Computed values

Within r2SCAN ΔSCF on r2SCAN+rVV10 geometries, a C atom (in C2H6N; bonded to 3 H and N; C-N 1.48 Å) of the adsorbed product of the step SiMe3(NMe2) → SiMe3* + NMe2* on pristine (-111) facet of m-HfO2 (adsorption density 0.76 nm⁻²) (remark: not checked against measurements; the product may have lower forms) is found to have a core-level C 1s binding-energy shift (relative to C bonded to 3 H and N in gaseous SiMe3(NMe2)) of -0.43 eV, an initial-state part of the C 1s shift (relative to C bonded to 3 H and N in gaseous SiMe3(NMe2)) of 1.08 eV and a final-state (screening) part of the C 1s shift (relative to C bonded to 3 H and N in gaseous SiMe3(NMe2)) of -1.51 eV.
A C atom (in C2H6Ga; bonded to 3 H and Ga; one of 2 alike) of reacted GaMe3 (split into C2H6Ga (on O) and CH3 (on Si)) on dried a-SiO2 with strained, exposed Si atoms and 1.4 free OH groups per nm² (adsorption density 0.69 nm⁻²) was studied in PBEsol ΔSCF on r2SCAN+rVV10 geometries (remark: not checked against measurements; one small patch, and a learned potential made the glass; the surface is metastable, as it has a lower form; other products may be lower), where its core-level C 1s binding-energy shift (relative to C bonded to 3 H and Ga in gaseous GaMe3) equals 0.12 eV.
Within r2SCAN ΔSCF on r2SCAN+rVV10 geometries, a C atom (in CHOS; bonded to H, O and S) of reacted COS (turned into CHOS (with H from the slab, on Ru)) on Ru(0001) surface with a monolayer of hydrogen adsorbed at fcc hollow sites (adsorption density 0.99 nm⁻²) (remark: not checked against measurements; other products may be lower) is found to have a core-level C 1s binding-energy shift (relative to C bonded to O and S in gaseous COS, after adding the adsorbate-free surface's work function) of -4.27 eV, an initial-state part of the C 1s shift (relative to C bonded to O and S in gaseous COS, after adding the adsorbate-free surface's work function) of -0.20 eV and a final-state (screening) part of the C 1s shift (relative to C bonded to O and S in gaseous COS, after adding the adsorbate-free surface's work function) of -4.07 eV.
A C atom (in C12H33HfN4; bonded to 2 H, N and C; C-N 1.48 Å, C-C 1.52 Å) of reacted Hf(NEtMe)4 (turned into C12H33HfN4 (with H from the slab, on O)) on OH-terminated amorphous Al2O3 (7.2 OH nm⁻²) (adsorption density 0.45 nm⁻²) was studied in r2SCAN ΔSCF on r2SCAN+rVV10 geometries (remark: not checked against measurements; one small patch, and a learned potential made the glass; the surface is metastable, as it has a lower form; other products may be lower), where its core-level C 1s binding-energy shift (relative to C bonded to 2 H, N and C in gaseous Hf(NEtMe)4) equals 0.45 eV, its initial-state part of the C 1s shift (relative to C bonded to 2 H, N and C in gaseous Hf(NEtMe)4) equals 1.12 eV and its final-state (screening) part of the C 1s shift (relative to C bonded to 2 H, N and C in gaseous Hf(NEtMe)4) equals -0.67 eV.